Computed values

Ta10Al6B (tantalum aluminum boride) [No. 162] by r2SCAN => E_f -0.35 eV/atom
TaV3C (tantalum vanadium carbide) [No. 62], nitrogen in an interstitial position by r2SCAN => N binding energy (one added atom) 2.56 eV, effective volume of one added nitrogen atom 4.9 Å³, Δμ_tot of the cell upon incorporation of a single N atom 0.00 μ_B
rock-salt NaBr [Fm-3m] by r2SCAN+rVV10 => mass density 3.33 g/cm3, atomisation energy per atom 3.11 eV/atom; vs experiment: density 3.2 g/cm³ (NaCl structure), cohesive energy 138.6 kcal/mol
Rb2Sn2O3 (rubidium tin oxide) [No. 166] by G0W0 with spin-orbit coupling => calculated band-gap energy 2.36 eV
alpha-potassium erbium tungstate by r2SCAN => r2SCAN electronic dielectric constant 4.08
Bi3TaO7 (bismuth tantalum oxide) [No. 20] by HSE06 => HSE06 Fermi surface complexity factor for electrons 2.1, HSE06 conduction-band effective mass in the light-mass direction 1.44 m0, HSE06 electron effective mass along the heaviest direction 2.18 m0, min[E_CB2(k) − E_CB1(k)] for k near the CBM (HSE06) 0.11 eV, assured electron complexity factor (HSE06) 0.9, assured m*_DOS,e (HSE06) 1.09 m0
Cu2S3Si(100) [No. 44] by the study of adsorption in HSE06+D4 (starting from r2SCAN's structures) (remark: at this coverage) => OH adsorption energy (HSE06+D4) -0.87 eV, E_ads(O) − E_ads(OH) (HSE06+D4) 2.31 eV
β-NbPt3(12-2) by r2SCAN => work function φ 5.03 eV
La9Ni5O19 (lanthanum nickel oxide) [No. 42], chlorine in an interstitial position by r2SCAN+U (remark: may include the filling of a band) => Cl binding energy (one added atom) 1.29 eV
TlLaTe2 (thallium lanthanum telluride) [No. 166] by r2SCAN+rVV10 => atomic volume 37.5 Å^3/atom
AgZn2InS4 (silver zinc indium sulfide) [No. 82] by r2SCAN => E_f -0.77 eV/atom
TbMoO4Cl [C2/m] by r2SCAN => E_f -2.75 eV/atom